Calculated properties

intermetallic MgSc2Au4In, thin (11-20)-oriented layer, ~12 Å thick ({110} of the parent cubic lattice)
functional: optPBE-vdW
density of electronic states g(E) within roughly 0.2 eV on either side of the Fermi level: 0.561 states/eV per atom

C15 ZrCo2 [#227]
functional: rSCAN
density of electronic states g(E) within roughly 0.4 eV on either side of the Fermi level: 1.203 states/eV per atom

ordered Mg0.5Zn0.5S0.625Se0.375 [#156], phosphorus substituting for selenium (site 3 of 3), site fraction 1/9
functional: PBEsol
remark: doubtful: the moment doesn't fit the electron count, so bands are partly filled on this k-mesh
net magnetic moment of the simulation cell (spin only): 0.529 μ_B
largest single-site spin moment (m_max): 0.213 μ_B

Rb2MgHF3 [#71], (100) face, 8.1 Å thin film
functional: HSE06
computed bandgap energy: 4.49 eV

Ga2Se2Te [#109], bismuth substituting for tellurium, site fraction 1/6
functional: LDA
computed occupied-unoccupied gap: 0.085 eV

magnesium cadmium zinc sulfide (Mg3CdZn2S6) [#160], neutral magnesium vacancy (site 2 of 3), relative to the pure elements, supercell of 48 atoms
functional: PET-OMat-S (machine-learned potential)
E_form: 5.13 eV

copper gold telluride (CuAu2Te4) [#12]
functional: PBEsol
lowest optical phonon frequency at Γ (imaginary shown as negative): 32.37 cm-1

zincblende ZnSe, carbon substituting for selenium, site fraction 1/16
functional: PBEsol
remark: doubtful: the moment doesn't fit the electron count, so bands are partly filled on this k-mesh
net magnetic moment of the simulation cell (spin only): 0.590 μ_B
largest single-site spin moment (m_max): 0.132 μ_B

Mn6CN2 [#162], sulfur substituting for nitrogen, site fraction 1/6
functional: r2SCAN
lattice constant a: 4.980 angstrom
c-axis length: 4.422 angstrom
mean dopant-site bond length (CN = 6): 2.196 angstrom
volumetric strain based on volume per atom: 4.909 %

intermetallic Ag8PdZnAl2 [#99], middle dopant pair
functional: SCAN+rVV10
remark: doubtful: it includes the strain energy of another functional's geometry
E_int of the pair (< 0 for attraction): -0.151 eV

stannite Cu2ZnGeTe4, arsenic substituting for zinc, site fraction 1/4
functional: PET-OMat-S+D3(BJ) (machine-learned potential)
substitutional energy: 1.85 eV

intermetallic ScZr3Sn2 [#115], silicon substituting for tin, site fraction 1/8
functional: r2SCAN
substitutional energy: -0.39 eV